DFT results

| formula | symmetry | case | functional | remark | formation energy [eV/atom] |
|---|---|---|---|---|---|
| Hg2Zn3Se2S2Te | Pm | - | r2SCAN meta-GGA | - | -0.52 |
| Al6Rh3WNb2 | Cmmm, No. 65 | - | WC | doubtful: it includes the strain energy of another functional's geometry | -0.60 |
| Bi2Ti2O7 | C2/m | - | r²SCAN+D3(BJ) | doubtful: it relaxed to a cell whose proportions differ from the given one's by over 8% | -2.41 |
| Pt4HfS4Se6 | C2/m, No. 12 | atomically thin sheet, 1L nanosheet | optB88-vdW | doubtful: it includes the strain energy of another functional's geometry | -0.57 |
| TaCs2Br6 | P-3m1, No. 164 | - | PET-OMat-S (machine-learned potential) | - | -1.48 |
| Nb2SnPtS8 | Pm, No. 6 | atomically thin sheet, 1L nanosheet | r2SCAN meta-GGA | doubtful: it includes the strain energy of another functional's geometry | -0.80 |
| SnTi2N | P6_3/mmc, No. 194 | - | r²SCAN+SOC | doubtful: it includes the strain energy of another functional's geometry | -1.17 |
| SnMg4Se5 | Imm2, No. 44 | - | r²SCAN+rVV10 | doubtful: it includes the strain energy of another functional's geometry | -1.16 |
| CaRhNiSi2 | I-4m2 | - | MACE-MPA-0 (machine-learned potential) | - | -0.79 |
| AlGaTi | I4_1/amd, No. 141 | - | PET-OMat-S (machine-learned potential) | - | -0.45 |
| Nb5TiC2As2 | Amm2, No. 38 | - | DFT (PBEsol) | - | -0.76 |
| Ga3AlS4Se2 | Cm, No. 8 | - | r2SCAN meta-GGA | - | -0.88 |